Computed values

Compound, System, Method, Remark, Shift of the vacuum level from the unmodified surface (against the potential deep in the slab) [eV]
"HF-adsorbed α-quartz SiO2(0001) (1.4 molecules/nm², initially bare with Si–O–Si termination)", 1.44 nm² cell, r2SCAN+rVV10, "a rebuilt layer, which a real surface needn't reach", -0.04
"Si0.5Ge0.5(100)-(2×1), with one H on each dimer atom, after adsorbing 4.9 HCl per nm²", 1.23 nm² cell, HSE06//r2SCAN+rVV10, "a rebuilt layer, which a real surface needn't reach; one random arrangement of the alloy; r2SCAN+rVV10 missed its lab check on level shifts", 0.63
"Ge(100) slab with H surface coverage of 3.1 atoms per square nanometre, built from the bare p(2×2) surface with buckled dimers", 1.28 nm² cell, HSE06//r2SCAN+rVV10, r2SCAN+rVV10 missed its lab check on level shifts, -0.03
"HCl-covered Si(100), 6.8 molecules/nm² adsorbed on the clean p(2×2) buckled-dimer reconstruction", 1.18 nm² cell, r2SCAN+rVV10, "a rebuilt layer, which a real surface needn't reach; this method missed its lab check on level shifts", 0.37
restructured a-Al2O3 with F after adsorption of 7.2 HF molecules per nm², 1.11 nm² cell, r2SCAN+rVV10, "a rebuilt layer, which a real surface needn't reach; one patch of a glass that a learned potential made", -0.20
"amorphous HfO2 surface with a starting OH density of 6.7 nm⁻², of which 1.7 nm⁻² has been replaced by bromine", 1.20 nm² cell, r2SCAN+rVV10, "a rebuilt layer, which a real surface needn't reach; one patch of a glass that a learned potential made", 1.00
"β-Si3N4(0001) surface bearing 6.0 NH2 and 6.0 NH per nm², with 2.7 HCl per nm² adsorbed", 1.50 nm² cell, r2SCAN+rVV10, -, 1.30
"TiO2(110) (rutile, initially clean) + 1.7 HCl(ads) per nm²", 1.15 nm² cell, RPBE//r2SCAN+rVV10, sensitive to the slab's thickness, 0.27